DFT-r2SCAN run on Zn3BeSe4 (space group #215) finished: rate of change of band-gap energy with temperature at 300 K = -0.49 meV/K, band gap ZPR = -105 meV, ΔEg at 300 K relative to the static-lattice gap = -204 meV, change in band gap from 0 to 300 K = -99 meV, ⟨ε∞⟩ = 6.20
DFT-r2SCAN run on Pb3ZrTi2O9 (space group #8) finished: average on-site IFC (Pb) = 95 N/m, average on-site IFC (Zr) = 359 N/m, average on-site IFC (Ti) = 361 N/m, average on-site IFC (O) = 167 N/m
HSE06 with spin–orbit coupling run on Sr2NI (space group #166), holes (remark: The holes are so heavy that they may hop rather than move in bands, which the calculation assumes) finished: maximum S²σ/τ at 300 K = 17 ×10¹⁰ W/(m K² s), maximum S²σ/τ at 600 K = 22 ×10¹⁰ W/(m K² s), maximum S²σ/τ at 900 K = 25 ×10¹⁰ W/(m K² s)
DFT-r2SCAN run on BaSrPdF6 (space group Aea2), at 300 K finished: cubic-to-harmonic force ratio in percent at classical thermal displacements = 22, 4ph percentage of the scattering rate of heat-carrying modes = 30, percentage contribution of tunneling to thermal conductivity = 26
DFT-r2SCAN run on K3MnCrO8 (space group R3m) (remark: signs depend on the cell's orientation) finished: electronic contribution to the Pockels coefficient r33 = -28.6 pm/V, electronic contribution to the Pockels coefficient r13 = 5.20 pm/V, electronic contribution to the Pockels coefficient r51 = 4.42 pm/V, electronic contribution to the Pockels coefficient r22 = 0.47 pm/V
r2SCAN+rVV10 run on ScCl3 (space group #148) finished: vibrational free energy at 50 K = 35 meV per atom, vibrational free energy at 100 K = 31 meV per atom, vibrational free energy at 200 K = 13 meV per atom, vibrational free energy at 298 K = -16 meV per atom, vibrational free energy at 600 K = -145 meV per atom, vibrational free energy at 1000 K = -376 meV per atom
r2SCAN+U run on Sr3Mn2O6 (space group #139), 600 K finished: median MFP of heat-carrying phonons = 9.0 nm, median vg (heat carriers) = 3.4 km s⁻¹, median lifetime of heat-carrying phonons = 2.8 ps
r2SCAN+rVV10 run on Ga2CrS4 (space group #2) finished: pressure shift rate of the highest-frequency vibrational mode = 3.1 cm-1/GPa, mode Grüneisen parameter γ of the highest optical phonon = 0.28, min. Grüneisen γ (modes ≥ 50 cm-1) = -0.2, bulk modulus B = 38 GPa